Computed values

## bare Mo(110) versus amorphous SiO2 with 4.1 Si-CH3 per nm², initial uptake of bis(ethylbenzene)molybdenum with no inhibitor, precursor gas at 10 Pa
transition-state theory on optB88-vdW//r²SCAN+rVV10 (no better than guessing on published processes) results
remark: r2SCAN+rVV10 missed its lab check on sticking probabilities; first steps on ideal surfaces, not a film's selectivity; one patch of a glass that a learned potential made; the slab may have a lower form; this approach missed its lab check on selectivity; uptake on Mo(110) may be too high; uptake on methylated SiO2 is rough
log10 of the uptake rate on Mo(110) over that on methylated SiO2 (150 °C): 23.4
log10 of the uptake rate on Mo(110) over that on methylated SiO2 (250 °C): 18.7
log10 of the uptake rate on Mo(110) over that on methylated SiO2 (350 °C): 15.6